| formula | space group | case | functional | remark | result |
|---|---|---|---|---|---|
| Pb2SnSTe2 | I4/mmm | at 4.5 GPa | HSE06 hybrid DFT | - | theoretical smallest valence-to-conduction band gap at the same k-point 0.285 eV |
| tetragonal YSrBaSbO6 | I-4, tetragonal | - | DFT (PBEsol) | doubtful | hole eff. mass (directional harmonic avg.) 2.731 m_e |